With DFT-PBEsol, we obtain for a nitrogen–vacancy defect pair (N_i–v_Ni) in Ni5Al3 [Cmmm, orthorhombic] (vacancy on the 2a Ni site, with the a axis shorter than b) (remark: not checked against measurements) a formation energy relative to the most stable N site in the extreme Ni-rich limit, where a native defect has zero formation energy of 1.12 eV, a formation energy relative to the most stable N site in the extreme Al-rich limit, where a native defect has zero formation energy of 0.77 eV and a ΔE_f relative to the most stable N site (midpoint chemical potentials) of 0.95 eV. With DFT (r2SCAN), we obtain for a nitrogen–vacancy defect pair (N_i–v_Ti) in TiSi2 [Cmcm, orthorhombic] (remark: not checked against measurements) a formation energy relative to the most stable N site in the extreme Ti-rich limit, where a native defect has zero formation energy of 2.12 eV, a formation energy relative to the most stable N site in the extreme Si-rich limit, where a native defect has zero formation energy of 0.00 eV and a ΔE_f relative to the most stable N site (midpoint chemical potentials) of 0.30 eV.